MS0 predicts that indium aluminum phosphide (InAl4P5) (space group R3m) has an average volume per atom of 21.6 Å3/atom.
DFT-LDA predicts that HfGe2Si3N8 (space group R-3m) has a formation energy per atom of -0.97 eV per atom.
vdW-DF gives GaPOS3 (space group P1) (+2.4% uniaxial strain along [001]) a calculated direct gap Eg,dir of 2.660 eV.
HSE06 hybrid DFT predicts that strontium lanthanum iodide (SrLaI5) (space group C2/c) has a calculated band gap Eg of 3.23 eV.
DFT-LDA predicts that calcium tin chloride (CaSnCl4) (space group C2/m) (on the lattice of CaSnBr4) (remark: without LO-TO splitting) has a highest phonon wavenumber at q = 0 (without LO–TO splitting) of 240 cm⁻¹.
HISS gives intermetallic MgGa5 (space group R32) a DOS within ~0.2 eV of EF of 0.326 states/eV per atom.
r2SCAN meta-GGA gives AgAlSnTe4 (space group I-4) a reciprocal of the direction-averaged inverse hole effective mass of 0.270 m_0.
rVV10 gives rock-salt lanthanum monoxide (space group Fm-3m) (+1.5% biaxial strain in the (001) plane) an average volume per atom of 18.0 Å3/atom.
SevenNet-l3i5 (machine-learned potential) gives cesium lithium thallium chloride (Cs2LiTlCl6) (space group Fm-3m) (+1% biaxial strain in the (001) plane) an average volume per atom of 30.1 Å3/atom.
PET-OMAD-S+D3(BJ) (machine-learned potential) gives 2H-silver aluminate (+2.25% uniaxial strain along [1-100]) a strain energy Es of 4.539 meV/atom and a uniaxial stress σ (positive in tension) of 5.967 GPa.
r2SCAN meta-GGA gives Fe7Ga (space group I4/mmm) (+3% biaxial strain in the (110) plane, other dimensions held) (remark: without LO-TO splitting) a highest phonon wavenumber at q = 0 (without LO–TO splitting) of 276 cm⁻¹.
Stillinger-Weber (force field) gives Cd4S2SeTe (space group R3m) (+1.5% uniaxial strain along [1-100]) an average volume per atom of 27.8 Å3/atom.
MACE-MPA-0 (machine-learned potential) gives ZrTiAg (space group P4/nmm) (remark: without LO-TO splitting) a highest phonon wavenumber at q = 0 (without LO–TO splitting) of 267 cm⁻¹.
PET-OMat-S (machine-learned potential) predicts that Cs2SeCl4Br2 (space group I4/mmm) (+1.5% biaxial strain in the (001) plane) has a strain energy Es of 0.729 meV/atom and an average of the two in-plane principal stresses (tension taken as positive) of 0.214 GPa.
MACE-MPA-0 (machine-learned potential) gives intermetallic TaV2Mn (space group Immm) a G_VRH of 65.95 GPa, a VRH-averaged elastic modulus E of 178.6 GPa, a polycrystalline Poisson's ratio ν (Hill average) of 0.354, an aggregate compressional wave velocity VP of 5.378 km s⁻¹, an aggregate shear-wave velocity VS of 2.556 km s⁻¹ and a Debye temperature ΘD from the average sound velocity of 356.1 K.
EAM (force field) gives Co3PdNi8 (space group C2/m) an aggregate shear-wave velocity VS of 2.799 km s⁻¹ and a Debye temperature ΘD from the average sound velocity of 415.5 K.